β-Si3N4(0001) with 6.0 NH2 and 6.0 NH per nm², N atom (in C6H18N3Zr; bonded to 2 C and Zr; accepting an H bond from N; one of 3 alike) of the adsorbed product of the step N-H* + Zr(NMe2)4 → N-Zr(NMe2)3* + HNMe2, coverage 0.67 per nm²; HSE06 ΔSCF on r2SCAN+rVV10 geometries (remark: its lab check passed, but had no case like this; the product may have lower forms); binding energy E_b of the nitrogen 1s level with respect to the vacuum level of the surface without adsorbates (calibrated to one measured line) 401.24 eV; N 1s relative binding energy (substrate line set to zero) 0.80 eV